{"compound": "Rh(acac)3(ads) → Rh(acac)2(ads) + acac(ads) on CO-precovered Rh(111) (3.8 CO/nm²)", "system": "1.57 nm² cell, acac: acetylacetonate", "method": "rev-vdW-DF2", "remark": "DFT didn't follow the whole path", "Rh-O distance in the transition state (breaking bond) [Å]": 2.32, "magnitude of the transition state's imaginary frequency (rigid slab) [cm-1]": 71, "net Bader charge on the adsorbate in the transition state [e]": -0.46, "zero-point correction to the forward barrier [eV]": -0.04}